Simulation summary

Compound, Space group, Theory, Result
Cs2In2Sb2I, I4/mmm, r²SCAN+rVV10, volume 40.8 Å³ per atom
CsTlZnSiTe4(001) slab, C2/c, DFT-r2SCAN, surface energy 0.08 J/m²
Hf2N2Te, Immm, DFT-HSE06, calculated least direct gap 1.65 eV
Sn(NH3)ICl, P-1, DFT-HSE06, calculated band gap 2.54 eV